DFT results

Calculations on Au substituting for Si at the Σ5 (001) twist grain boundary in diamond-cubic Si (in charge state 0, with 1.48 nm² of boundary area per solute atom) with DFT-r2SCAN (remark: not checked against measurements) yield a segregation energy from a substitutional site in bulk Si (negative if bound) (most stable site) of -0.95 eV.